Calculated properties

formula & case & method & remark & lowest segregation energy relative to the same kind of site in bulk RuAl (negative if bound) [eV] \\
\hline
Σ9 (221) symmetric tilt grain boundary about the [1$\bar{1}$0] axis in CsCl-type RuAl with Cl in place of Al & segregant areal density 1.25 nm^-2 & GGA-PBEsol & not checked against measurements & -0.87 \\